Simulation summary

FePtNi6 (Fm-3m) by TPSS → computed electronic band gap 0.00 eV